Computed values

Q: What does r2SCAN meta-GGA give for the (100) surface of YNiSi3 (Cmmm) (7.8 Å film) (remark: doubtful: it includes the strain energy of another functional's geometry)?
A: The surface energy γ is 1.57 J m-2.